Calculated properties

| formula | symmetry | functional | formation enthalpy [eV/atom] | experimental value |
|---|---|---|---|---|
| FeSb2 | Pnnm | PBEsol | -0.1 | formation enthalpy = -15.1 kJ/mol (298 K) |
| NiPt2CoGe4 | Pm | SevenNet-l3i5 (machine-learned potential) | -0.4 | - |